| compound | space group | system | functional | remark | result |
|---|---|---|---|---|---|
| SnPb2GeS4 | Pm, No. 6 | - | rev-vdW-DF2 | - | mean spacing of the layers 11.32 Å |
| TaVSe4 | P-6m2, No. 187 | Vac(Se)^0 (next to 3 V), -0.8% biaxial strain in the (0001) plane, 24-atom supercell | PBE+D3(BJ) | - | mean outward shift of the defect site's first shell of neighbours 0.260 Å; largest shift of a host atom 0.665 Å |
| Co2MgS4 | Fd-3m, No. 227 | - | SCAN | - | formation energy -0.86 eV/atom |
| TiZr2HfSe8 | P2/m, No. 10 | nanosheet, 1-layer | optB88-vdW | - | ionization potential 5.66 eV |
| Ga4In2PAs5 | Pmm2, No. 25 | V(As)^0 (site 1 of 3), cell size N_atoms = 24 | GGA-PBE | - | computed gap between filled and empty levels 0.000 eV |
| ordered Zr0.25Ti0.75B2 | P6/mmm, No. 191 | - | GGA-PBE | - | density of states within about 0.4 eV of the Fermi level 0.127 states/eV per atom |
| NaH3SeO5 | Cc, No. 9 | - | GGA-PBEsol | - | formation energy -1.12 eV/atom |
| CoNaK2F6 | F-43m, No. 216 | - | PBE+U | doubtful | density of states within about 0.4 eV of the Fermi level 0.383 states/eV per atom; spin polarisation near the Fermi level -100 % |